Calculated properties

fcc Cu Σ13 (510)[001] symmetric tilt grain boundary containing Ti, most compressed Cu substitutional site, solute coverage 1/0.98 nm⁻² by r²SCAN (remark: this method missed its lab check) → segregation energy ΔE$_{seg}$ from a bulk Cu substitutional site (negative if bound) 0.63 eV